1. Zr5SiSb3 in P63/mcm, face: (1 0 0): r2SCAN+rVV10 surface energy of the lowest termination of (100) 0.89 J/m², work function of the lowest termination of (100) 4.27 eV
2. Sc6Zr2N(24-1) surface in C2/c, #15: r2SCAN work function 3.52 eV
3. NpSe3 in P21/m: r2SCAN+rVV10 bulk modulus 32 GPa
4. Y2In in P63/mmc, #194: r2SCAN shear modulus 30 GPa, Young's modulus 78 GPa